Simulation summary

r²SCAN gives a freestanding 5.12 nm (111) film of cubic Ir (No. 225) (23-layer slab) a DOS at E_F of 0.940 states/(eV atom).
PBEsol on rescaled r²SCAN geometries gives a freestanding 0.65 nm (11-20) film of hexagonal MoP (No. 187) (slab of 4 atomic layers, ordered O adlayer (5.6 atoms/nm²) on the top surface) (remark: a lower magnetic state may have been missed; functionals differ widely on its moments) a DOS at E_F per conductor atom of 0.580 states/(eV atom).
GGA-PBEsol predicts that random substitution of aluminum by sulfur in tetragonal CuAl2 (No. 140) (Al-site fraction 18%, overall site fraction 11.9/100) (remark: the lattice partly rebuilt itself on relaxing) has a DOS at E_F of 0.29 states/(eV atom).
LDA on PBEsol geometries gives random substitution of aluminum by nickel in cubic Al (No. 225) (c = 12.0/100 per lattice site) a DOS at E_F of 0.40 states/(eV atom).
r²SCAN gives a freestanding 0.71 nm (111) film of cubic Au (No. 225) (slab of 3 atomic layers, ordered N adlayer (6.8 atoms/nm²) on the top surface) (remark: the adsorbed layer is unstable against desorbing as molecules) a DOS at E_F per conductor atom of 0.435 states/(eV atom).
r²SCAN gives a freestanding 3.08 nm (001) film of tetragonal Pt2Si (No. 139) (21-layer slab, Si-terminated on both sides) a DOS at E_F of 0.215 states/(eV atom).
r²SCAN on PBEsol geometries gives random substitution of tantalum by antimony in cubic Ta (No. 229) (c = 12.0/100 per lattice site) a DOS at E_F of 0.87 states/(eV atom).
r²SCAN gives a freestanding 1.88 nm (112) film of tetragonal Al3Hf (No. 139) (D0₂₂ (tI8) structure, thickness 8 atomic layers) a DOS at E_F of 0.346 states/(eV atom).
RPBE on rescaled r²SCAN geometries gives a freestanding 3.01 nm (11-20) film of hexagonal Os (No. 194) (22-layer slab) (remark: functionals differ widely on its moments) a DOS at E_F of 0.840 states/(eV atom).
LDA on PBEsol geometries gives structurally amorphous Ti45B30N25 (quenched from the melt) (remark: some light atoms bonded to each other; a learned potential made the glass) a density of states at the Fermi energy N(E_F) of 0.45 states/(eV atom).
PBEsol + non-self-consistent spin-orbit coupling on rescaled r²SCAN geometries predicts that an isolated [0001] wire in vacuum, 0.47 nm in diameter, of hexagonal TaSi2 (No. 180) (8 atoms per unit cell, composition Ta3Si5) has a DOS at E_F of 0.858 states/(eV atom).
r²SCAN on PBEsol geometries predicts that random substitution of silicon by zinc in orthorhombic NiSi (No. 62) (Si-site fraction 24%, overall site fraction 12.0/100) (remark: a cell changed shape, which a film might not allow) has a DOS at E_F of 0.26 states/(eV atom).
GGA-PBEsol gives a freestanding 1.19 nm (0001) film of hexagonal Co (No. 194) (slab of 6 atomic layers, ordered Cl adlayer (9.6 atoms/nm²) on the top surface) a DOS at E_F per conductor atom of 0.898 states/(eV atom).
r²SCAN on PBEsol geometries gives anti-site disordering in cubic Zr3Al (No. 221) (long-range order parameter S = 0.74, with 1 fully ordered and 0 fully disordered) a DOS at E_F of 0.86 states/(eV atom) and an E − E_perfect per atom of 0.072 eV atom⁻¹.
PBEsol on rescaled r²SCAN geometries predicts that an isolated [111] wire in vacuum, 0.56 nm in diameter, of cubic OsSi (No. 221) (10 atoms per unit cell, composition Os5Si5) (remark: partly reconstructed from the ideal cut; its moments gain little, and may vanish with more k-points) has a DOS at E_F of 1.25 states/(eV atom).
r²SCAN predicts that a free-standing 1.03 nm diameter [10-10] nanowire of Pt2Al3 (P-3m1) (38 atoms per repeat, as Al22Pt16) has a DOS at E_F of 0.270 states/(eV atom).
r²SCAN on PBEsol geometries gives random substitution of aluminum by platinum in cubic PtAl2 (No. 225) (Al-site fraction 9%, overall site fraction 5.8/100) a DOS at E_F of 0.39 states/(eV atom).
LDA on PBEsol geometries predicts that random substitution of molybdenum by antimony in cubic Mo (No. 229) (c = 12.0/100 per lattice site) has a DOS at E_F of 0.59 states/(eV atom).
PBEsol on rescaled r²SCAN geometries predicts that a freestanding 1.8 nm (100) film of cubic HfN (No. 225) (8-layer slab) has a DOS at E_F of 0.280 states/(eV atom).
r²SCAN on PBEsol geometries predicts that random substitution of copper by aluminum in trigonal Cu2Al3 (No. 164) (Cu-site fraction 15%, overall site fraction 6.0/100) (remark: a cell changed shape, which a film might not allow; it may no longer have this structure) has a DOS at E_F of 0.27 states/(eV atom).
LDA on PBEsol geometries gives structurally amorphous Ti45Si30N25 (quenched from the melt) (remark: a learned potential made the glass) a density of states at the Fermi energy N(E_F) of 0.49 states/(eV atom).
PBEsol on rescaled r²SCAN geometries gives a freestanding 0.83 nm (10-10) film of hexagonal Al3Ir (No. 194) (7-layer slab, Al-terminated on both sides) a DOS at E_F of 0.269 states/(eV atom).
GGA-PBEsol predicts that random substitution of ruthenium by zirconium in hexagonal Ru (No. 194) (c = 12.0/100 per lattice site) has a DOS at E_F of 0.86 states/(eV atom).
PBEsol on rescaled r²SCAN geometries gives a freestanding 0.42 nm (110) film of tetragonal Al3Zr (No. 139) (D0₂₃ structure, symmetric 3-layer slab ending in Al layers on each face) (remark: partly reconstructed from the ideal cut) a DOS at E_F of 0.371 states/(eV atom).
PBEsol on rescaled r²SCAN geometries gives a freestanding 1.45 nm (010) film of orthorhombic PtSi (No. 62) (8-layer slab) a DOS at E_F of 0.327 states/(eV atom).
RPBE on rescaled r²SCAN geometries predicts that a freestanding 0.87 nm (111) film of orthorhombic TiSi2 (No. 70) (cell setting a shortest and c longest, 14 layers thick, Si termination top and bottom with the cut 0.28 Å above the next Si layer, ordered adsorbed O at 4.4 nm⁻² on the top side only) (remark: partly reconstructed from the ideal cut) has a DOS at E_F per conductor atom of 0.536 states/(eV atom).
RPBE on rescaled r²SCAN geometries gives a free-standing 0.48 nm diameter [001] nanowire of TiSi (Pnma) (6 atoms per repeat, as Ti3Si3) (remark: partly reconstructed from the ideal cut; functionals differ widely on its moments; another spin state competes) a DOS at E_F of 0.463 states/(eV atom).
PBEsol on rescaled r²SCAN geometries predicts that a freestanding 1.07 nm (111) film of cubic ScAl (No. 221) (11-layer slab, Al-terminated on both sides) has a DOS at E_F of 0.578 states/(eV atom).
LDA on PBEsol geometries predicts that random substitution of zirconium by tungsten in cubic ZrN (No. 225) (Zr-site fraction 24%, overall site fraction 12.0/100) has a DOS at E_F of 0.31 states/(eV atom).
LDA on PBEsol geometries gives structurally amorphous Ru36Si54N10 (quenched from the melt) (remark: a learned potential made the glass) a density of states at the Fermi energy N(E_F) of 0.27 states/(eV atom).
r²SCAN gives a freestanding 0.63 nm (11-20) film of trigonal Pd2Al3 (No. 164) (3-layer slab) a DOS at E_F of 0.416 states/(eV atom).
GGA-PBEsol predicts that random substitution of aluminum by ruthenium in cubic Al3Sc (No. 221) (Al-site fraction 4%, overall site fraction 2.9/100) has a DOS at E_F of 0.38 states/(eV atom).